Computed values

compound	symmetry	case	method	remark	oxygen-17 hyperfine interaction tensor eigenvalue closest to zero [MHz]	intermediate-magnitude principal value of the ¹⁷O hyperfine tensor [MHz]	¹⁷O A-tensor eigenvalue of largest magnitude [MHz]	core-polarisation term of the isotropic ¹⁷O HFCC [MHz]
ferroelectric orthorhombic HfO2	-	substitutional fluorine on the oxygen site paired with substitutional titanium on the hafnium site, charge +2, spin 1/2, on the O site with 3 Hf at a mean 2.10 Å, about C1 symmetry, nucleus: O with 3 Hf at 2.05 to 2.17 Å, 2.78 Å from the atom with the most spin	hybrid DFT (HSE06)	the electron may be partly the host's own	0.32	0.48	-13.1	3.67
monoclinic ZrO2	P21/c	Sc on Zr's site next to Sc on Zr's site, charge -1, spin 1/2, about C1 symmetry, nucleus: O with 2 Zr at 2.02 to 2.05 Å and 1 Sc at 2.15 Å, 2.76 Å from the atom with the most spin	hybrid DFT (HSE06)	this charge is never the stable one	0.71	0.95	-10.2	2.91
alpha-Al2O3	-	substitutional cadmium on the aluminum site, charge 0, spin 1/2, about C1 symmetry, nucleus: O with 3 Al at 1.81 to 1.93 Å and 1 Cd at 2.06 Å, 2.99 Å from the atom with the most spin	hybrid DFT (HSE06)	-	5.71	5.75	-23.0	7.75
ordered Hf0.5Zr0.5O2	Pc	substitutional lanthanum on the zirconium site paired with hydrogen at an interstitial site, polar orthorhombic phase, Hf and Zr in alternate (001) planes, charge -1, spin 1/2, about C1 symmetry, nucleus: O with 2 Zr at 2.02 to 2.24 Å, 1 Hf at 2.09 Å and 1 H at 2.12 Å, 2.24 Å from the atom with the most spin	hybrid DFT (HSE06)	this charge is never the stable one	-3.93	-4.33	-12.2	1.23
MgO	Fm-3m	Sc on Mg's site next to a vacancy of O, charge 0, spin 1/2, about C2v symmetry, nucleus: O with 6 Mg at 2.09 to 2.13 Å, 3.61 Å from the atom with the most spin, mean of 4 alike	hybrid DFT (HSE06)	-	-9.15	-9.26	-12.9	0.66
β-Ga2O3	C2/m	substitutional calcium on the gallium site paired with substitutional nitrogen on the oxygen site, charge +3, spin 1/2, on the O site with 3 Ga at a mean 1.91 Å and the Ga site with 6 O at a mean 2.00 Å, about C1 symmetry, nucleus: O with 1 N at 1.33 Å and 1 Ga at 2.02 Å, 1.33 Å from the atom with the most spin	hybrid DFT (HSE06)	-	11.3	13.8	-75.7	22.3